Computed values

Formula, Space group, System, Theory, Remark, Unpaired electrons (charge +1), Unpaired electrons (charge 0), Unpaired electrons (charge -1)
Ag2HfF6, P-62m, "sulfur incorporated on the fluorine sublattice, 3g (0.66, 0, 0.5)", r2SCAN with HSE06 band edges, further charges may be stable, 2, 1, 0.00